Calculated properties

[r2SCAN ΔSCF on r2SCAN+rVV10 geometries] fully NH-covered TiN(111), with NH on the N sites that continue the bulk lattice, Ti atom (in I3Ti; bonded to 3 I, and to 3 N of the surface) of the adsorbed product of the step N-H* + TiI4 → N-TiI3* + HI, adsorbed at a surface density of 1.08 × 10¹⁴ per cm² (remark: its lab check passed, but had no case like this; an idealized termination; its calibration, in a metal, may not carry over; the product may have lower forms; less sure for a transition metal in a compound): Ti 2p3/2 core-level binding energy relative to EF (calibrated against one experimental peak) = 455.48 eV
[r2SCAN ΔSCF on r2SCAN+rVV10 geometries] hydroxylated anatase TiO2 (001) facet with 4.7 singly coordinated OH groups per nm², surface Ti atom (bonded to 5 O, and to N of the adsorbate; 1.4 Å below the adsorbate-free surface's top heavy atom) beside intact adsorbed HfCp(NMe2)3, adsorbed at a surface density of 0.78 × 10¹⁴ per cm² (remark: its lab check passed, but had no case like this; the real surface's full reconstruction is left out; its calibration, in a metal, may not carry over; at best metastable, as a reacted form is lower; less sure, as electrons probably drifted into a level that the hole pulls down; less sure for a transition metal in a compound): EB(Ti 2p3/2) (adsorbate-free surface E_vac = 0, calibrated to one experimental line) = 463.16 eV
[r2SCAN ΔSCF on r2SCAN+rVV10 geometries] TiSi2(001) (Strukturbericht C54, clean surface), surface Ti atom (bonded to 8 Si, and to Se of the adsorbate; level with the adsorbate-free surface's top heavy atom) beside intact adsorbed H2Se, adsorbed at a surface density of 0.64 × 10¹⁴ per cm² (remark: its lab check passed, but had no case like this; the thin slab distorts; the surface is metastable, as it has a lower form; its calibration, in a metal, may not carry over; at best metastable, as a reacted form is lower): Ti 2p3/2 core-level binding energy relative to EF (calibrated against one experimental peak) = 453.83 eV
[PBEsol ΔSCF on r2SCAN+rVV10 geometries] adsorbate-free Ti(0001), surface Ti atom (bonded to 2 H and 9 Ti, and to C and N of the adsorbate; 0.3 Å above the adsorbate-free surface's top heavy atom; one of 2 alike) beside reacted SiMe3(NHSiMe3) (split into C6H12NSi2 (on Ti) and 7 × H (on Ti)), adsorbed at a surface density of 0.84 × 10¹⁴ per cm² (remark: its lab check passed, but had no case like this; other products may be lower): Ti 2p3/2 core-level binding energy relative to EF (calibrated against one experimental peak) = 454.09 eV, binding energy offset of the titanium 2p3/2 photoemission peak from the substrate's own peak = 0.35 eV